First-principles data

[PBEsol] orthorhombic Cr3MoB4 (Amm2, no. 38): a-axis length = 5.890 angstrom, unit-cell edge length b = 2.969 angstrom, c = 7.961 angstrom
[PBEsol] Ga3AlP4 (P-4m2), As substituting for P (next to 4 Ga), 1 in 16: a-axis length = 3.864 angstrom, c = 10.90 angstrom, average distance from the impurity site to the 4 nearest atoms = 2.422 angstrom, relative change in volume per atom = 0.764 %